Computed values

Within r2SCAN, substitutional Mg on the In site next to a P-on-In antisite defect in indium phosphide (InP) (charge 0, C1 symmetry, local vibrational mode: the 2nd highest of 12 found about its light atoms) (remark: further local modes may be missing) is found to have a harmonic wavenumber shift Δν̃ of the ²⁶Mg-labelled defect relative to the ²⁴Mg defect of -5.9 cm^-1.
Within r2SCAN, substitutional Hf on the Zr site next to substitutional Si on the Zr site in m-zirconia (charge -1, C1 symmetry, local vibrational mode: the 2nd highest of 2, mainly a stretch of O-Si) (remark: its lab check passed, but had no case like this; may lie within the host's longitudinal optical band) is found to have a ²⁸Si→³⁰Si isotope shift of the harmonic frequency for the defect's Si atom of -6.2 cm^-1 and a Δω_harm (¹⁶O → ¹⁸O at an O site 1.66 Å from the defect Si) of -31.2 cm^-1.
Within r2SCAN, substitutional W on the In site next to an O interstitial in bixbyite indium oxide (Ia3̄) (charge +3, C1 symmetry, local vibrational mode: the only one found about its light atoms, mainly a stretch of O-O) (remark: its lab check passed, but had no case like this) is found to have a ν_harm(¹⁸O) − ν_harm(¹⁶O) for isotopic substitution of the defect O of -24.5 cm^-1 and a harmonic mode shift Δν upon ¹⁸O labeling of one ¹⁶O site 1.46 Å away from the defect O of -25.3 cm^-1.
Mg on Ga's site next to Si on Ga's site in zinc-blende GaAs (F-43m) (charge 0, Cs symmetry, local vibrational mode: the 5th highest of 6, mainly a stretch of As-Mg) was studied in r2SCAN, where its harmonic wavenumber shift Δν̃ of the ²⁶Mg-labelled defect relative to the ²⁴Mg defect equals -9.6 cm^-1.
Within r2SCAN, substitutional Al on the La site next to substitutional Zr on the La site in A-lanthanum oxide (charge +1, C1 but nearly Cs symmetry, local vibrational mode: the 3rd highest of 4 found about its light atoms) (remark: its lab check passed, but had no case like this) is found to have a Δω_harm (¹⁶O → ¹⁸O at an O site 1.81 Å from the defect Al) of -8.5 cm^-1.
Within r2SCAN, substitutional Li on the Zn site next to a Se monovacancy in zinc selenide (ZnSe) (charge -1, C3v symmetry, local vibrational mode: the only one, 2-fold degenerate) (remark: the structure may be metastable in r2SCAN) is found to have an isotope shift Δω of the harmonic mode frequency for the ⁶Li defect relative to the ⁷Li defect of 28.4 cm^-1.
Within r2SCAN, substitutional N on the O site next to an Al monovacancy in rhombohedral lanthanum aluminate (charge +2, C1 symmetry, local vibrational mode: the 3rd highest of 3 found about its light atoms) (remark: its lab check passed, but had no case like this) is found to have an isotopic shift in harmonic frequency on replacing the defect's ¹⁴N with ¹⁵N of -5.1 cm^-1.
Substitutional Y on the Al site next to interstitial H in aluminum nitride (AlN) (charge +1, Cs symmetry, local vibrational mode: the 4th highest of 4, mostly of atoms other than the defect's H, in a phonon gap) was studied in r2SCAN (remark: its lab check passed, but had no case like this), where its Δω_harm (H→D at the defect) equals -8.6 cm^-1, its harmonic frequency ratio r = ω(H)/ω(D) for deuterium substitution of the defect's hydrogen equals 1.014 and its ν_harm(¹⁵N) − ν_harm(¹⁴N) for substitution of one N at a distance of 1.02 Å from the defect H equals -8.8 cm^-1.
Substitutional C on the Al site next to substitutional Y on the Al site in sapphire (alumina) (charge +2, C1 symmetry, local vibrational mode: the 2nd highest of 3) was studied in r2SCAN (remark: its lab check passed, but had no case like this), where its ¹²C→¹³C isotope shift of the harmonic frequency for the defect's C atom equals -40.9 cm^-1.
Within r2SCAN, substitutional Be on the Ga site next to substitutional Sc on the Ga site in gallium nitride (GaN) (charge 0, Cs symmetry, local vibrational mode: the 5th highest of 5, in a phonon gap) (remark: its lab check passed, but had no case like this) is found to have a ν_harm(¹⁵N) − ν_harm(¹⁴N) for substitution of one N at a distance of 1.67 Å from the defect Be of -4.4 cm^-1.
Within r2SCAN, a B interstitial in cubic boron nitride (charge -1, Cs but nearly C2v symmetry, local vibrational mode: the 2nd highest of 3, mostly of atoms other than the defect's B) is found to have an isotopic shift Δν in the harmonic approximation (¹⁰B relative to ¹¹B at the B atom of the defect) of 1.2 cm^-1 and a ν_harm(¹⁵N) − ν_harm(¹⁴N) for substitution of one N at a distance of 1.32 Å from the defect B of -28.1 cm^-1.
Substitutional N on the P site next to substitutional Si on the Ga site in gallium phosphide (GaP) (charge -1, Cs symmetry, local vibrational mode: the 3rd highest of 8, in a phonon gap) was studied in r2SCAN (remark: its lab check passed, but had no case like this), where its ²⁸Si→³⁰Si isotope shift of the harmonic frequency for the defect's Si atom equals -1.6 cm^-1 and its isotopic shift in harmonic frequency on replacing the defect's ¹⁴N with ¹⁵N equals -0.6 cm^-1.
Substitutional Ta on the W site next to interstitial H in 2H-tungsten diselenide (2H polytype, at the measured lattice, charge 0, C2v symmetry, local vibrational mode: the highest of 3) was studied in r2SCAN, where its Δω_harm (H→D at the defect) equals -411.0 cm^-1 and its harmonic frequency ratio r = ω(H)/ω(D) for deuterium substitution of the defect's hydrogen equals 1.412.
As on B's site next to C on As's site in cubic BAs (F-43m) (charge -1, C3v symmetry, local vibrational mode: the highest of 4, 2-fold degenerate) was studied in r2SCAN (remark: the cell may be too small; may depend on the cell's size and k-points), where its ¹²C→¹³C isotope shift of the harmonic frequency for the defect's C atom equals -19.2 cm^-1.
Within r2SCAN, N on O's site next to N on O's site in alpha-quartz GeO2 (P3121) (charge +1, C1 symmetry, local vibrational mode: the 4th highest of 5, in a phonon gap) (remark: its lab check passed, but had no case like this) is found to have a ¹⁴N → ¹⁵N isotope shift of the harmonic frequency with both defect N atoms substituted of -9.0 cm^-1 and a harmonic wavenumber shift Δν for ¹⁸O-for-¹⁶O substitution at a neighboring oxygen atom of -3.9 cm^-1.
Within r2SCAN, O on Ge's site in diamond-cubic Ge (Fd-3m) (at the measured lattice, charge -1, C2v symmetry, local vibrational mode: the highest of 2, an asymmetric Ge-O-Ge stretch) is found to have a ν_harm(¹⁸O) − ν_harm(¹⁶O) for isotopic substitution of the defect O of -33.9 cm^-1.
Substitutional vanadium on the Si site next to a C interstitial in 4H-silicon carbide (4H polytype, charge +2, Cs symmetry, local vibrational mode: the 3rd highest of 3 found about its light atoms, mostly of atoms other than the defect's C, in a phonon gap) was studied in r2SCAN (remark: its lab check passed, but had no case like this; further local modes may be missing), where its ¹²C→¹³C isotope shift of the harmonic frequency for the defect's C atom equals -1.0 cm^-1.
Substitutional N on the O site next to interstitial H in tetragonal rutile tin dioxide (charge 0, Cs symmetry, local vibrational mode: the 4th highest of 4, in a phonon gap) was studied in r2SCAN (remark: its lab check passed, but had no case like this), where its Δω_harm (H→D at the defect) equals -8.3 cm^-1, its harmonic frequency ratio r = ω(H)/ω(D) for deuterium substitution of the defect's hydrogen equals 1.020 and its isotopic shift in harmonic frequency on replacing the defect's ¹⁴N with ¹⁵N equals -8.6 cm^-1.
Within r2SCAN, B on Si's site next to a vacancy of Si in zinc-blende SiGe (F-43m) (an ordered alloy, charge 0, Cs symmetry, local vibrational mode: the 2nd highest of 3) (remark: the cell may be too small; may depend on the cell's size and k-points) is found to have an isotopic shift Δν in the harmonic approximation (¹⁰B relative to ¹¹B at the B atom of the defect) of 25.0 cm^-1.
Within r2SCAN, C on O's site next to Sr on Hf's site in HfZrO4 (Pc) (polar orthorhombic phase, Hf and Zr in alternate (001) planes, charge -2, at a 4-fold site of O, C1 symmetry, local vibrational mode: the only one, an asymmetric Zr-C-Hf stretch) (remark: its lab check passed, but had no case like this) is found to have a ¹²C→¹³C isotope shift of the harmonic frequency for the defect's C atom of -29.3 cm^-1.
Within r2SCAN, C on O's site next to La on Hf's site in monoclinic HfO2 (P21/c) (charge -1, at a 4-fold site of O, C1 symmetry, local vibrational mode: the only one, an asymmetric Hf-C-Hf stretch) (remark: its lab check passed, but had no case like this) is found to have a ¹²C→¹³C isotope shift of the harmonic frequency for the defect's C atom of -28.3 cm^-1.
Within r2SCAN, substitutional Si on the Al site next to substitutional Si on the Al site in aluminum arsenide (AlAs) (charge 0, Cs symmetry, local vibrational mode: the 2nd highest of 6 found about its light atoms, in a phonon gap) (remark: its lab check passed, but had no case like this; the defect has a further local mode, which wasn't calculated) is found to have a harmonic isotope shift for ²⁸Si → ³⁰Si at both Si atoms of the defect of -2.2 cm^-1.
Within r2SCAN, substitutional Al on the Y site next to an O interstitial in cubic yttrium oxide (charge +2, C1 symmetry, local vibrational mode: the highest of 3) (remark: its lab check passed, but had no case like this) is found to have a ν_harm(¹⁸O) − ν_harm(¹⁶O) for isotopic substitution of the defect O of -26.6 cm^-1.
Within r2SCAN, substitutional O on the S site next to substitutional O on the S site in 2H-molybdenum disulfide (2H polytype, at the measured lattice, charge 0, D3h symmetry, local vibrational mode: the highest of 4, shared by the defect's O and O) is found to have a change in harmonic vibrational wavenumber when oxygen-18 replaces both oxygen-16 atoms of the defect of -37.2 cm^-1.